Computed values

| formula | case | theory | remark | H_rel (298 K, separated reactants as zero) [kJ mol⁻¹] |
|---|---|---|---|---|
| reactant complex of the gas-phase reaction WCl5 + cyclo[NHSiH2NHSiH2] → W(cyclo[NSiH2NHSiH2])Cl4 + HCl | doublet; second reactant: a molecular model of a silazane ring of two Si; surface modeled: silicon nitride | ωB97M-V//ωB97X-D3(BJ) | not checked against measurements; a structure keeps a stray imaginary mode; strong spin-orbit coupling is left out | -106.4 |
| the product complex of the gas-phase ligand exchange TaBr5 + Zn(C2H5)2 → Ta(C2H5)Br4 + Zn(C2H5)Br | singlet | PBE0-D3(BJ)//ωB97X-D3(BJ) | not checked against measurements | -115.1 |
| reactant complex of the gas-phase ligand exchange Ni(acac)2 + AlCl3 → Ni(acac)Cl + Al(acac)Cl2 | triplet; acac: acetylacetonate | ωB97M-V//ωB97X-D3(BJ) | not checked against measurements; a ground state's spin is unsure | -172.6 |
| reactant complex of the gas-phase reaction Ru(acac)2(CO) + SiH3OH → RuH(OSiH3)(acac)2(CO) | singlet; second reactant: a molecular model of a lone silanol, in its smallest model; surface modeled: silica; acac: acetylacetonate | PBE0-D3(BJ)//ωB97X-D3(BJ) | not checked against measurements | -94.9 |